First-principles data

compound; space group; case; theory; calculated direct gap Eg,dir [eV]
RbAu; P-6m2; cell parameters taken from CsAu; HSE06; 2.741